Computed values

WTiGe4 (F222, No. 22) by DFT-r2SCAN → mean atomic volume 15.5 Å^3/atom